Formula	System	Theory	Remark	Result
O at an asymmetric GB (Σ75, misorientation angle 52.2°, planes (3 4̄ 0)/(2 1̄1 10)) in Mo (bcc)	minimum-energy arrangement found, solute density 1.34 atoms nm⁻²	r²SCAN	not checked against measurements	segregation energy from its most stable site in bulk Mo, mean per solute atom (negative if bound) -2.73 eV
O vacancy with added H and F near the a-SiO₂/a-InGaZnO₄ interface (model 2)	1.7 Å into the a-SiO₂ from interface 1	r²SCAN	one site in one model; includes a wider rearrangement of the stack; the defect moves or rebonds away from this site; not checked against measurements	reaction energy of passivation referenced to H₂ and F₂ molecules (exothermic < 0), Fermi level at amorphous InGaZnO₄ mid-gap -4.96 eV; passivation reaction energy (negative if exothermic) from HF (Fermi level at mid-gap of amorphous InGaZnO4) -2.14 eV